Simulation summary

crystal & symmetry & case & experimental value & method & remark & result \\
\hline
ordered In0.25Ga0.75N & Cm & (100) plane strained biaxially by +3%, remaining dimensions unchanged & - & LDA & - & strain energy 26.68 meV per atom; direction-averaged in-plane stress σip (positive for tension) 11.57 GPa \\
HfSnO4 & P21/c & uniaxial [001] strain of +1% & - & HSE06@PBE & - & calculated E_gap 4.3 eV \\
InBN2 & P3m1 & - & - & LDA & without LO-TO splitting & top zone-centre optical mode 1155 cm-1 \\
open-framework Si (Si24) & Cmcm & - & band gap 1.3 eV (orthorhombic o-Si24 (CAS zeolite type), quasidirect, approximate) & PBEsol & - & calculated E_gap 0.4 eV \\